DFT results

When Cr7Ga (I4/mmm) is calculated with PBEsol (remark: doubtful), the shear sound speed (polycrystalline) is 3.833 km s⁻¹ and the Debye temperature from elastic wave velocities is 554.1 K.
We ran optPBE-vdW on Cu2HgSnS2Se2 (Ama2) (remark: doubtful: it includes the strain energy of another functional's geometry) and found that its ΔHf is -0.28 eV atom⁻¹.
When Ac2SeTeBr2 (P-3m1) is calculated with PBEsol, the lowest zone-center optical phonon frequency (negative if imaginary) is 46.12 1/cm.
We ran HSE06 on Ag3BiSe4 (P-43m) and found that its calculated E_gap is 0.00 eV.